Computed values

Q: What does r2SCAN give for CaAu2Ga2 (P4/nmm)?
A: The Au 5d electron count per atom (filled states) is 9.6, the mean energy of the filled gold 5d states measured from the Fermi level is -5.22 eV, the Ga 4s electron count per atom (filled states) is 1.4, the mean energy of the filled gallium 4s states measured from the Fermi level is -6.53 eV, the Ga 4p electron count per atom (filled states) is 2.6 and the mean energy of the filled gallium 4p states measured from the Fermi level is -3.22 eV.